Simulation summary

With LAK on r²SCAN geometries, we obtain for a Zn atom (neighbours O at 1.92, 1.94 and 2.01 Å; H at 1.67 Å; nearest metal Zn at 2.98 Å; 1.67 Å from the defect) at interstitial H (charge -1; as H on metal; nearest metals Zn at 1.7 Å, Ga at 1.9 Å, Zn at 2.6 Å, Ga at 2.9 Å and In at 3.0 Å) in amorphous 1:2:1 indium-gallium-zinc oxide (remark: such values missed their lab check; a learned potential made the glass; usually not the lowest form at this charge; includes a lasting rearrangement of the glass; the sign means little, as η is near 1) a C_Q(⁶⁷Zn) of 18.9 MHz and an EFG tensor asymmetry of 0.89.

Calculations on the Zn-O bond-breaking step in the etching of In, Ga, Zn or Sn oxide (e.g. IGZO or ITO, modeled by the Zn(OH)(H₂O)₂-OZn(OH)(H₂O)₂ cluster) by aqueous OH⁻ (3 further explicit waters, etchant at 1 mol/L, hydrolysis) with ωB97M-V/C-PCM//B3LYP-D4 (remark: this method missed its lab check; the change with temperature is unreliable; the metal has fewer neighbors than in many solids, so may react far more easily than its film; the metal may hold too few waters; ωB97M-V's barriers on metals are below measured ones; forms with a further bridge, which can be much lower, were left out) yield a log10 of the Eyring rate constant per bond (s⁻¹) at 80 °C and 1 M etchant of 6.7.

With harmonic transition-state theory on optB88-vdW//rev-vdW-DF2, we obtain for the reaction NH* + O* → OH* + N* on Si-terminated NiSi2(111) (remark: the same calculation in rev-vdW-DF2 missed its lab check on barriers; a lower minimum than the products' lies just after the saddle) a 300 °C reverse rate constant per site at unit coverages, log10(k/s⁻¹) of 12.0.

Calculations on a Si atom (bonded to 2 H and 2 N, and to Si of the surface) of intact adsorbed SiH2(NMe2)2 on adsorbate-free Si(100) with buckled Si-Si dimers in a p(2×2) arrangement (coverage 0.85 per nm²) with r²SCAN ΔSCF on r²SCAN+rVV10 geometries (remark: not checked against measurements; partly dissociated, with a bond stretched by over 18%) yield a core-level Si 2p3/2 binding-energy shift (relative to Si bonded to 2 H and 2 N in gaseous SiH2(NMe2)2) of -0.75 eV, an initial-state part of the Si 2p3/2 shift (relative to Si bonded to 2 H and 2 N in gaseous SiH2(NMe2)2) of 1.89 eV and a final-state (screening) part of the Si 2p3/2 shift (relative to Si bonded to 2 H and 2 N in gaseous SiH2(NMe2)2) of -2.64 eV.

Calculations on the reaction [C11H19O2]* + HfCp(NMe2)3 → NMe2* + [C11H19O2]Hf(C5H5)(NMe2)2 (HfCp(NMe2)3 = (cyclopentadienyl)tris(dimethylamido)hafnium) at a full inhibitor layer of 2,2,6,6-tetramethyl-3,5-heptanedione (enol) (bound by Hthd + OH* → C11H19O2* + H2O; 1.4 per nm²) on amorphous SiO2 with 4.1 OH per nm² (1.45 nm² cell) with ωB97M-V//r²SCAN+rVV10 (remark: not checked against measurements; from a constrained structure, not a true saddle; one patch of a glass that a learned potential made; the reference layer relaxed to a lower form; the slab has a lower form) yield a TS energy relative to separated reactants of 3.04 eV and an activation barrier from the adsorbed state of 4.12 eV.

Calculations on an In atom (bonded to 5 O; 3.73 Å from the defect) at interstitial H (charge +1; as a hydroxyl; nearest metals In at 2.5 Å, In at 2.6 Å, In at 2.9 Å, In at 3.2 Å and Zn at 3.2 Å) in In-Zn-O in the amorphous phase (In:Zn at. ratio 1:1) with LAK on r²SCAN geometries (remark: such values missed their lab check, which had only other elements; a learned potential made the glass; includes a lasting rearrangement of the glass) yield a C_Q(¹¹⁵In) of 172 MHz.

Calculations on the transfer of an N,N'-diisopropylacetamidinato ligand from Al(iPr-amd)I2* to the Al/Co-terminated CoAl(110) surface, leaving AlI₂* (iPr-amd: N,N'-diisopropylacetamidinate) with RPBE//rev-vdW-DF2 (remark: only an estimate, as no saddle converged; further bonds break past the saddle) yield a transition-state energy referenced to the vapour-phase reactant of 2.48 eV.

Calculations on the gas-phase dissociative ionization e⁻ + MoCl2(PMe3)2 → MoCl2(PMe3) + PMe3⁺ + 2 e⁻ with ωB97M-V//ωB97X-D3(BJ) (remark: not checked against measurements; a ground state's spin is unsure) yield a minimum energy thermochemically required for the reaction at 0 K of 9.28 eV.

With HSE06 on r²SCAN geometries, we obtain for 4H-SiC (space group P6₃mc) in which Bi replaces 6.25% of the C atoms (3.0×10²¹ cm⁻³) (periodic array of neutral dopants, site beside 4 Si (hexagonal), at the undoped r2SCAN lattice, site symmetry 3m, no spin-orbit coupling) (remark: not checked against measurements) a calculated host Eg without dopants of 3.137 eV.

Calculations on the aqueous cleavage of the B-N bond of B(OH)2-NHBH2 (a cluster model of boron nitride) by acid hydrolysis with H3O⁺ (3 further explicit waters, etchant at 1 mol/L, associative path) with LC-ωPBE-D3(BJ)/SMD//B3LYP-D4 (remark: this method missed its lab check; probably too high, as the hydronium must stay beside the bond) yield an activation free energy at 25 °C (largest rise from the reactants or any earlier minimum) of 99.8 kJ mol⁻¹ and a log10 of the Eyring rate constant per bond (s⁻¹) at 25 °C and 1 M etchant of -4.7.

Calculations on W substituting for Rh at the (110) antiphase boundary in RhAl (Pm-3m) (with a shift of 1/2[1-11], after sliding sideways from the ideal structure) with DFT-r2SCAN yield a Q_Bader(W), site nearest the fault plane of -1.32 e, a distance between tungsten and its closest atom, for W on the site nearest the fault plane of 2.61 Å, a Bader charge of W far from the fault of -2.64 e, a W nearest-neighbour distance far from the fault plane of 2.582 Å and a relaxation volume far from the fault of 3.8 Å^3.

With LAK on r²SCAN geometries, we obtain for an O atom (bonded to 4 Zn at 1.97 to 2.09 Å) in Ga-Zn-O in the amorphous phase (Ga:Zn at. ratio 1:5) (defect-free, quenched sample 1) (remark: such values missed their lab check; a learned potential made the glass) a ¹⁷O NMR quadrupolar coupling parameter C_Q of 1.35 MHz.